DFT results

At the r2SCAN meta-GGA level, SrCuO2 (space group No. 63) shows a net magnetization of 0.0 μB/atom.
According to r²SCANh, PbPt35S36 (space group No. 25) has a net magnetization of 0.0 μB/atom.
According to r²SCAN+rVV10, Na5WSbSe8 (space group No. 81) has a net magnetization of 0.0 μB/atom.
At the r2SCAN meta-GGA level, melilite-type Ca2ZnGe2O7 shows a net magnetization of 0.0 μB/atom.
At the HSE06 hybrid DFT level, Ge11S2 (space group Cmcm) shows a net magnetization of 0.0 μB/atom.
At the r2SCAN meta-GGA level, lithium orthomolybdate (space group No. 227) shows a net magnetization of 0.0 μB/atom.
At the HSE06 hybrid DFT level, CaTiSiO5 (space group C2/c) shows a net magnetization of 0.0 μB/atom.
At the r²SCAN+rVV10 level, CdZn3Se4 (space group I-42m) shows a net magnetization of 0.0 μB/atom.
At the HSEsol level, BaCd18Zn17Se36 (space group No. 82) shows a net magnetization of 0.0 μB/atom.
According to r²SCANh, Cu16In8Al8GeS31 (space group No. 1) has a net magnetization of 0.0 μB/atom.
At the r²SCANh level, Cu16ZnGa6ZrB8S32 (space group No. 1) shows a net magnetization of 0.0 μB/atom.
At the r2SCAN meta-GGA level, KTiRu2O6 (space group Cmcm) (remark: the magnetic order is undecided) shows a net magnetization of 0.1 μB/atom.
At the r²SCAN+rVV10 level, MgZnO2 (space group No. 26) shows a net magnetization of 0.0 μB/atom.
According to HSE06+D3, MgAl2Si2As2 (space group No. 166) has a net magnetization of 0.0 μB/atom.
At the r2SCAN meta-GGA level, Ca2Rh3Ir3B4 (space group No. 10) shows a net magnetization of 0.0 μB/atom.
According to r2SCAN meta-GGA, Ba5In3HfTa3O18 (space group No. 12) has a net magnetization of 0.0 μB/atom.
According to r2SCAN meta-GGA, TaRe2C2 (space group No. 194) has a net magnetization of 0.0 μB/atom.
According to r2SCAN meta-GGA, FeWN2 (space group No. 194) has a net magnetization of 1.0 μB/atom.
According to r2SCAN meta-GGA, Nd4SmTbTa2N8 (space group No. 12) (remark: 4f moments left out) has a net magnetization of 0.0 μB/atom.
At the r2SCAN meta-GGA level, Cs2MgSn (space group No. 63) shows a net magnetization of 0.0 μB/atom.
According to HSE06 hybrid DFT, copper zinc silicon selenide (space group No. 33) has a net magnetization of 0.0 μB/atom.
At the HSE06 hybrid DFT level, CuZn2AlSe4 (space group No. 121) shows a net magnetization of 0.0 μB/atom.
According to HSEsol, strontium sulphate (space group No. 14) has a net magnetization of 0.0 μB/atom.
According to r²SCAN+rVV10, TlIn3(BO3)4 (space group R-3c) has a net magnetization of 0.0 μB/atom.